First-principles data

BLYP predicts that tetragonal Ni₅GeSi (P4/mmm) has a N(E) within ~0.2 eV of EF of 0.282 states/eV per atom.
DD-r2SCANH gives monoclinic SrMg₃SnN₄ (Cm) ((001)-plane biaxial strain: +0.75%) a calculated smallest direct gap of 2.636 eV.
LDA gives monoclinic Pb₅SnS₆ (C2/m) (remark: doubtful: the gap is so narrow that the bands may be crossed or inverted) a calculated band gap Eg of 0.1 eV.
r2SCAN gives hexagonal Zr₂N₂Te (P6₃/mmc) ((0001)-plane biaxial strain: -2%) (remark: without LO-TO splitting) a highest-frequency Γ mode without LO–TO splitting of 574 cm-1.
r2SCAN+SOC predicts that orthorhombic TiMo₂Si₆ (C222) has a N(E) within ~0.2 eV of EF of 0.333 states/eV per atom.
PBEsol predicts that tetragonal CaRh₂Ge₂ (I4/mmm) has a volume of 18 Å^3/atom.
LDA predicts that monoclinic GeSbTe₃ (P2₁/m) (at p = 0.5 GPa) (remark: doubtful) has a N(E) within ~0.2 eV of EF of 0.566 states/eV per atom.
PBEsol gives rhombohedral KLuTe₂ (R3̄m) a B0 of 31 GPa.